First-principles data

We ran PET-OMat-S (machine-learned potential) on Ti2CrWC4 [R-3m] (remark: doubtful: the cell and its end members may not have kept one structure) and found that its ΔH_mix relative to TiCrC2 (R-3m) and TiWC2 (R-3m) is 6.162 meV/atom.